[r2SCAN+rVV10] Au(100) slab, initially bare, with F surface coverage of 0.7 atoms per square nanometre, reaction F(g) → F(surface), 1.34 nm² cell (remark: this method missed its lab check): mean reaction energy (from zero up to this coverage) = -3.13 eV
[RPBE//r2SCAN+rVV10] H-covered 4H-SiC(0001) with one adatom bound to each topmost Si, etch step (*C)3Si• + SF4(g) → (*C)3SiF + SF3(g) (the dangling bond taking F from SF4), 0.98 nm² cell (remark: not checked against measurements; on the hexagonally stacked one of this polytype's two terraces): adsorption energy before reaction (negative if bound) = 0.16 eV, reaction energy (from the separated reactants to the adsorbed products, before desorption) = -2.32 eV
[rev-vdW-DF2] Cu substituting for one Ti atom at a depth of 2.2 Å in Ti(0001) (remark: this method missed its lab check on pure metals; magnetic, but relaxed without spin): substitution energy (Cu taken from solid Cu, Ti returned to solid Ti) = 0.19 eV, segregation energy (from the like site 4.5 Å deep, negative if this site is favored) = 0.18 eV
[r2SCAN+rVV10 on r2SCAN geometries] an extra Mg atom in amorphous silicon oxycarbide with 9% C and no H, Fermi level at mid-gap (remark: not checked against measurements; the glass is a bond-switching model; no lower charge was tried): most stable charge state = 0.00 e
[RPBE-D3(0) on r2SCAN+rVV10 geometries] one Se atom on free-standing monolayer h-BN with a four-atom hole (one N and its three neighbours) whose 6 rim atoms are replaced by O (remark: r2SCAN+rVV10 missed the one such barrier measured; the atom probably desorbs more easily than it passes; partly strain, at r2SCAN+rVV10's lattice constant): barrier to pass through the sheet from where it lands = 1.71 eV
[r2SCAN on HSE06 geometries] α-Al₂O₃ (R-3c, no. 167), Ga_Al-Zn_Al, charge 0, spin 1/2, about C1 symmetry (remark: HSE06, which gave the structure, may spread the hole too far): net spin on all the Al atoms = -0.01 electrons, net spin on all the Ga atoms = 0.00 electrons, net spin on all the O atoms = 0.93 electrons, net spin on all the Zn atoms = 0.09 electrons
[r2SCAN+rVV10//rev-vdW-DF2] elementary step N₂H₄(ad) → NH₂NH(ad) + H(ad) on acac-modified Ir(211) (ligand density 1.6 nm⁻²), 1.82 nm² cell, acac: acetylacetonate (remark: the same calculation in rev-vdW-DF2 missed its lab check on clean surfaces' barriers; the layer has a lower arrangement that the search missed; the layer rearranges into a lower form than its reference; the search may have missed a lower arrangement of the layer; the clean surface's cell may differ in width): energy of the transition state less that on the clean surface, both relative to the gas = 0.10 eV
[optB88-vdW//rev-vdW-DF2] reaction Co(Me-amd)* + H* → Co* + HMe-amd* on Co/Si-terminated CoSi2(110), HMe-amd: N,N'-dimethylacetamidine, Me-amd: N,N'-dimethylacetamidinate (remark: this method puts whole depositions too far uphill): reaction energy (each species adsorbed separately) = -0.31 eV